Simulation summary

Formula; Case; Theory; Remark; Thermochemical threshold energy at 0 K [eV]
gas-phase dissociative ionization e⁻ + Al(hfac) → Al + hfac⁺ (rearranged) + 2 e⁻; hfac: hexafluoroacetylacetonato; r²SCAN-D4//ωB97X-D3(BJ); not checked against measurements; 15.25
gas-phase dissociative ionization e⁻ + Ta(O)Me3 → Ta(O)Me2⁺ + CH3 + 2 e⁻; -; ωB97M-V//ωB97X-D3(BJ); not checked against measurements; 10.86
reaction WO2H(g) + e⁻ → WO2⁺(g) + H(g) + 2e⁻; -; PBE0-D3(BJ)//ωB97X-D3(BJ); not checked against measurements; 11.99
the gas-phase dissociative electron attachment e⁻ + BMe(OH) → B(OH) + CH3⁻; -; PBE0-D3(BJ)//ωB97X-D3(BJ); not checked against measurements; 2.69
gas-phase dissociative electron attachment e⁻ + SnCl2(PMe3) → SnCl(PMe3) + Cl⁻; -; PBE0-D3(BJ)//ωB97X-D3(BJ); not checked against measurements; 0.46
dissociative electron attachment to gas-phase OsOCl2 yielding OsOCl⁻ + Cl; -; ωB97M-V//ωB97X-D3(BJ); "not checked against measurements; spin-contaminated"; 1.43
electron-attachment-induced dissociation of gaseous RuO into O⁻ and a neutral ruthenium atom; -; r²SCAN-D4//ωB97X-D3(BJ); "not checked against measurements; an atom's spin-orbit lowering may be too small"; 3.75
gas-phase dissociative electron attachment e⁻ + tBu → CMe2⁻ + CH3; parent molecule: tert-butyl radical; ωB97M-V//ωB97X-D3(BJ); not checked against measurements; 3.75
F⁺ fragment ion production via e⁻ + RuHF2 → RuHF + F⁺ + 2e⁻ in the gas phase; -; ωB97M-V//ωB97X-D3(BJ); "not checked against measurements; a ground state's spin is unsure"; 22.23
gas-phase DEA pathway of CF3OCHF2 with CHF2O⁻ as the ionic fragment and CF3 as the neutral fragment; parent molecule: difluoromethyl trifluoromethyl ether; ωB97M-V//ωB97X-D3(BJ); not checked against measurements; 0.79
gas-phase dissociative ionization e⁻ + GaMe2(OEt) → GaMe2⁺ + OEt + 2 e⁻; -; B2GP-PLYP-D3(BJ)//ωB97X-D3(BJ); "not checked against measurements; a structure keeps a stray imaginary mode"; 10.00
Cl⁺ fragment ion production via e⁻ + InHCl → InH + Cl⁺ + 2e⁻ in the gas phase; -; B2GP-PLYP-D3(BJ)//ωB97X-D3(BJ); not checked against measurements; 15.54
gas-phase dissociative ionization e⁻ + HfCl4(NHMe2) → HfCl3(NHMe2)⁺ + Cl + 2 e⁻; -; ωB97M-V//ωB97X-D3(BJ); not checked against measurements; 10.69
gas-phase dissociative electron attachment e⁻ + Mo(O)MeCl → Mo(O)Me⁻ + Cl; -; r²SCAN-D4//ωB97X-D3(BJ); "not checked against measurements; a ground state's spin is unsure"; 3.82
dipolar dissociation (DD) channel e⁻ + LaOBr → Br⁻ + [LaO]⁺ + e⁻ (gas phase); -; CCSD(T)//ωB97X-D3(BJ); not checked against measurements; 6.17
gas-phase ion-pair formation e⁻ + Cu(OEt) → Cu⁻ + OEt⁺ (rearranged) + e⁻; -; r²SCAN-D4//ωB97X-D3(BJ); not checked against measurements; 7.68
the gas-phase dissociative ionization e⁻ + SiMe2(OEt)2 → SiMe(OEt)2⁺ + CH3 + 2 e⁻; -; B2GP-PLYP-D3(BJ)//ωB97X-D3(BJ); not checked against measurements; 9.65
electron ionization of gaseous AlH(NH2) with neutral loss of AlH to leave NH2⁺ and 2 free electrons; -; r²SCAN-D4//ωB97X-D3(BJ); not checked against measurements; 14.34
electron ionization of gaseous GeCl4(NH3) with neutral loss of GeCl4 to leave NH3⁺ and 2 free electrons; -; ωB97M-V//ωB97X-D3(BJ); not checked against measurements; 10.25
gas-phase dissociative ionization e⁻ + Ru(acac)(cod) → Ru(acac)⁺ + cod + 2 e⁻; acac: acetylacetonato, cod: 1,5-cyclooctadiene; ωB97M-V//ωB97X-D3(BJ); not checked against measurements; 10.22
gas-phase dissociative ionization e⁻ + Al(MeCp)Me → Al(MeCp) + CH3⁺ + 2 e⁻; -; ωB97M-V//ωB97X-D3(BJ); not checked against measurements; 10.69
electron-impact ion-pair formation from gas-phase Te(NH2)2 yielding Te(NH2)⁺ and NH2⁻; -; ωB97M-V//ωB97X-D3(BJ); "not checked against measurements; a ground state's spin is unsure"; 9.77
the gas-phase ion-pair formation e⁻ + GeCl3(dmp) → GeCl2(dmp)⁺ + Cl⁻ + e⁻; dmp: 3-dimethylaminopropyl; PBE0-D3(BJ)//ωB97X-D3(BJ); not checked against measurements; 5.54
gas-phase dissociative electron attachment e⁻ + HfCp2 → HfCp + Cp⁻; -; r²SCAN-D4//ωB97X-D3(BJ); "not checked against measurements; a ground state's spin is unsure"; 2.96